First-principles data

| compound | system | theory | remark | energy relative to the wurtzite phase [meV per formula unit] |
|---|---|---|---|---|
| Li+Ta co-substituted rocksalt AlN (cation-site fractions: 12.5% Li, 12.5% Ta) | stress-free, one quasi-random Al36Li6Ta6N48 cell | HSE06 on r2SCAN+rVV10 geometries | the same calculation in r2SCAN+rVV10 missed its lab check | 2.1 |